DFT results

DFT-r2SCAN gives the (211) facet of Ga2MgZr2 (P4/mbm) a specific surface energy of 1.75 J/m².
DFT-HSE06 predicts that Ag2AlBSe4 (I-4) has a calculated Eg (direct) of 2.40 eV and a calculated fundamental gap including spin–orbit effects of 2.35 eV.
DFT-r2SCAN gives the (0001) facet of NSi3V5 (P6_3/mcm) a specific surface energy of 2.51 J/m².
DFT-r2SCAN gives Rh3SiZn2 (Cmmm) a theoretical density of 9.96 g/cm³, a ΔE vs. competing phases of -17 meV per atom, an E_coh of 4.66 eV per atom and a N(EF) of 0.22 per eV per atom.